First-principles data

Task: estimate the r²SCAN result for the (110) surface of TiIrZn2 (F-43m) (12.9 Å film).
Answer: mean nearest-neighbor separation 2.572 Å, height difference between the highest and lowest nuclei in the film 11.44 Å and shortest interatomic contact 2.493 Å

Q: What does PBEsol+DMFT give for the (101) surface plane of Mg₃RhAg₂ (P4/mmm) (9.1 Å film)?
A: The largest long-lived d-shell local moment in the paramagnetic state is 0.038 μ_B, the instantaneous d-shell moment (maximum over sites) is 0.932 μ_B and the quasi-particle mass in units of the bare band mass is 1.033.